At the PBE level, a 2D sheet of ordered Sb2Se0.5S2.5 shows an energy of mixing from Sb2Se3 and Sb2S3 as such sheets of 12.22 meV/atom.